DFT results

1. monoclinic Mn$_{3}$Te$_{2}$Cl$_{4}$(20$\bar{1}$) surface in P2$_{1}$/c, #14: r2SCAN+rVV10 (remark: may be polar) E$_{surf}$ 0.35 J/m2
2. tetragonal Ta$_{4}$O$_{5}$ in I4$_{1}$/amd, #141: r2SCAN mass per unit volume 12.10 g cm⁻³, decomposition energy (negative if stable) 44 meV atom⁻¹, cohesive energy 7.50 eV/atom, N(E$_{F}$) 0.21 per eV per atom
3. NaMnGe in P4/nmm: r2SCAN largest site-resolved magnetic moment 3.91 μB, μ_0M_s 0.70 T, absolute value of the spin polarization at E$_{F}$ 12 %, energy of the lowest non-ferromagnetic order relative to the ferromagnetic state 16 meV per magnetic atom
4. orthorhombic CrThS$_{3}$ in Pnma, #62: r2SCAN+rVV10 total magnetic moment per atom 0.00 μB/atom
5. tetragonal MnPd$_{4}$H in P4/mmm, #123, transition: Néel: r2SCAN disordered spins Néel temperature in the mean-field approximation from disordered local moments 182 K
6. CrRu4Ga2Al in I4/mmm, (116) surface: r2SCAN E$_{surf}$ 2.33 J/m2
7. orthorhombic Fe$_{2}$AlB$_{2}$ in Pbam, #55: r2SCAN mass per unit volume 5.98 g cm⁻³, decomposition energy (negative if stable) -58 meV atom⁻¹, cohesive energy 5.38 eV/atom, N(E$_{F}$) 0.11 per eV per atom
8. monoclinic Mo$_{8}$Te$_{3}$ in C2/m, #12, ISPIN = 1: r2SCAN+rVV10 volume 20.4 Å³/atom
9. monoclinic CsCuHfS$_{3}$ in P2$_{1}$/m, #11: r2SCAN total magnetic moment per atom 0.00 μB/atom
10. rhombohedral Mg$_{5}$P$_{2}$Te$_{2}$ in R$\bar{3}$m, #166: r2SCAN+rVV10 formation energy from the elements -0.77 eV/atom
11. tetragonal AgHg$_{2}$GaS$_{4}$ in I$\bar{4}$, #82: r2SCAN bulk modulus B$_{0}$ 63 GPa
12. Cu2Hg2O5 in P2/c: r2SCAN+rVV10 volume 14.1 Å³/atom
13. RuNbO5 in P-1: HSE06+D3 theoretical smallest valence-to-conduction band separation at the same k-point 1.87 eV, mass per unit volume 5.92 g cm⁻³
14. triclinic AlTiS$_{3}$ in P$\bar{1}$, #2: r2SCAN+rVV10 (remark: the magnetic order is undecided) total magnetic moment per atom 0.00 μB/atom
15. tetragonal LaPaB$_{8}$ in P4$_{2}$/mnm, #136: r2SCAN total magnetic moment per atom 0.00 μB/atom
16. orthorhombic Sc$_{7}$Ta$_{2}$Al$_{7}$ in Fmm2, #42: r2SCAN mass per unit volume 4.71 g cm⁻³, decomposition energy (negative if stable) 23 meV atom⁻¹, cohesive energy 4.73 eV/atom, N(E$_{F}$) 0.52 per eV per atom